Formula  Space group  System  Method  Remark  Result  experiment
Ba2Ti4O9F2  C2/m  holes  r2SCAN with spin–orbit coupling  The holes are so heavy that they may hop rather than move in bands, which the calculation assumes  thermoelectric power at 600 K and a carrier density of 1e+18 cm⁻³ 828 μV K⁻¹; thermoelectric power at 600 K and a carrier density of 1e+19 cm⁻³ 630 μV K⁻¹; thermoelectric power at 600 K and a carrier density of 1e+20 cm⁻³ 431 μV K⁻¹; thermoelectric power at 600 K and a carrier density of 1e+21 cm⁻³ 230 μV K⁻¹  -
orthorhombic Ca5Al2Sb6  Pbam  -  r2SCAN+rVV10  -  mean on-site force constant Φii of Ca 63 N/m; mean on-site force constant Φii of Al 105 N/m; mean on-site force constant Φii of Sb 97 N/m  -
tetragonal TiFe4Si3  P4/mmm  -  HSE06 with spin–orbit coupling  -  intrinsic charge-carrier density (ni, 600 K) 6e+15 per cm³; intrinsic charge-carrier density (ni, 900 K) 5e+17 per cm³  -
orthorhombic K5ScO4  Pmmn  -  r2SCAN meta-GGA  -  rms atomic displacement of potassium per Cartesian direction at 0 K 0.062 angstrom; rms atomic displacement of scandium per Cartesian direction at 0 K 0.046 angstrom; rms atomic displacement of oxygen per Cartesian direction at 0 K 0.068 angstrom  -
β-tantalum oxynitride  -  -  r2SCAN meta-GGA  -  rms atomic displacement of tantalum per Cartesian direction at 0 K 0.025 angstrom; rms atomic displacement of oxygen per Cartesian direction at 0 K 0.052 angstrom; rms atomic displacement of nitrogen per Cartesian direction at 0 K 0.048 angstrom  -
3R-cuprous ferrite  -  -  r2SCAN+U  -  maximum phonon frequency 728 cm⁻¹; mean vibrational frequency 328 cm⁻¹; θD (from mean phonon frequency) 628 K; largest phonon DOS gap 66 cm⁻¹; zero-point energy (ZPE) 60.9 meV/atom; specific heat at constant volume at 298 K 0.521 J/(g K)  -
tetragonal AlMoO(PO4)2  P4/ncc  -  r2SCAN+U  -  u_rms of O along c at 298 K 0.135 angstrom; O RMS displacement ⊥ c at 298 K 0.114 angstrom  -
monoclinic HoNbO4 (holmium niobate)  C2/c  electrons in the conduction band  r2SCAN with spin–orbit coupling  -  thermoelectric power at 600 K and a carrier density of 1e+18 cm⁻³ -765 μV K⁻¹; thermoelectric power at 600 K and a carrier density of 1e+19 cm⁻³ -567 μV K⁻¹; thermoelectric power at 600 K and a carrier density of 1e+20 cm⁻³ -370 μV K⁻¹; thermoelectric power at 600 K and a carrier density of 1e+21 cm⁻³ -185 μV K⁻¹  -
monoclinic Ag5In2F12  C2/m  -  r2SCAN meta-GGA  -  atomic volume 15.3 Å3/atom  -
rhombohedral TlAcI  R-3m  calculated at 600 K  r2SCAN+rVV10  -  a-axis lattice thermal conductivity of a single 100 nm grain 1.0 W/(m K); κL along b in a single 100 nm grain 1.0 W/(m K); lattice thermal conductivity along the c axis within a single 100 nm grain 0.23 W/(m K)  -
rhombohedral Li7SbO6  R3  -  r2SCAN meta-GGA  -  specific heat at constant volume at 298 K 0.932 J/(g K)  -
cubic AgBC4N4 (silver tetracyanoborate)  P-43m  -  r2SCAN meta-GGA  -  Kurtz–Perry effective second-harmonic generation coefficient dKP 4.65 pm/V; largest nonlinear optical coefficient d with fundamental and second harmonic polarised in the same direction 6.36 pm/V; optical refractive index 1.561; Miller δ 1.572 pm/V  -
orthorhombic TiO(SO4) (titanyl sulfate)  Pnma  -  r2SCAN meta-GGA  -  formation energy -2.21 eV atom⁻¹  TiO(SO4) (phase not stated): formation enthalpy = -1637 kJ/mol (298 K)
cubic SrLu2O4 (strontium lutetium oxide)  Fd-3m  -  r2SCAN meta-GGA  -  phonon free energy at 50 K 53 meV/atom; phonon free energy at 100 K 51 meV/atom; phonon free energy at 200 K 39 meV/atom; phonon free energy at 298 K 18 meV/atom; phonon free energy at 600 K -83 meV/atom; phonon free energy at 1000 K -275 meV/atom  -
monoclinic LiHoP4O12 (lithium holmium tetraphosphate)  C2/c  -  r2SCAN meta-GGA  -  maximum phonon frequency 1348 cm⁻¹; highest LO phonon frequency at Γ 1339 cm⁻¹; mean vibrational frequency 531 cm⁻¹; θD (from mean phonon frequency) 1018 K; largest phonon DOS gap 107 cm⁻¹; zero-point energy (ZPE) 98.7 meV/atom  -
monoclinic La(CN2)F  P21/m  -  r2SCAN meta-GGA  -  frequency of the strongest IR mode 2038 cm⁻¹; infrared intensity IIR of the strongest IR-active phonon 4253 km/mol; combined IR intensity of all vibrational modes 5840 km/mol; max. polar LO freq. 2182 cm⁻¹  -
CaAgF3  Pnma  -  r2SCAN meta-GGA  without LO-TO splitting  highest-frequency Γ mode without LO–TO splitting 416 cm⁻¹  -
orthorhombic Sr4RhNbO8  Cmmm  holes in the valence band  r2SCAN with spin–orbit coupling  -  thermoelectric power at 300 K and a carrier density of 1e+18 cm⁻³ 650 μV K⁻¹; thermoelectric power at 300 K and a carrier density of 1e+19 cm⁻³ 452 μV K⁻¹; thermoelectric power at 300 K and a carrier density of 1e+20 cm⁻³ 255 μV K⁻¹; thermoelectric power at 300 K and a carrier density of 1e+21 cm⁻³ 84 μV K⁻¹  -
monoclinic SrCa3Hf4O12  Pm  electrons in the conduction band  r2SCAN with spin–orbit coupling  -  thermoelectric power at 300 K and a carrier density of 1e+18 cm⁻³ -489 μV K⁻¹; thermoelectric power at 300 K and a carrier density of 1e+19 cm⁻³ -296 μV K⁻¹; thermoelectric power at 300 K and a carrier density of 1e+20 cm⁻³ -136 μV K⁻¹; thermoelectric power at 300 K and a carrier density of 1e+21 cm⁻³ -55 μV K⁻¹  -
yellow-phase rubidium tin iodide  Pnma  -  HSE06 hybrid DFT  -  ion-clamped dielectric constant 4.85; optical refractive index 2.20; optical anisotropy Δn 0.186; reflectivity below the band gap 0.141; electronic polarizability 27.7 Å³ per formula unit  -
orthorhombic Ba2FeInO5  Cmc21  -  r2SCAN+U  -  average phonon frequency of the Ba atoms 105 cm⁻¹; average phonon frequency of the Fe atoms 260 cm⁻¹; average phonon frequency of the In atoms 157 cm⁻¹; average phonon frequency of the O atoms 359 cm⁻¹  -
rhombohedral SrBi2Te4  R-3m  -  r2SCAN and r2SCAN+rVV10  -  max. polar LO freq. 169 cm⁻¹  -
cubic In3GaSb4  P-43m  -  r2SCAN+rVV10  -  orientation-averaged linear expansion coefficient α(300 K) 5.8 ppm/°C; mean αL (300–1000 K) 6.1 ppm/°C; mean linear CTE at 300 K (full QHA) 6.0 ppm/°C; mode-averaged Grüneisen parameter ⟨γ⟩ at T = 300 K 0.68; thermal pressure coefficient γV at 300 K 0.82 MPa/K; zero-point volume expansion 0.27 % of volume  -
hexagonal Ba3Ta6Si4O26  P-62m  -  r2SCAN meta-GGA  -  specific heat at constant volume at 298 K 0.347 J/(g K)  -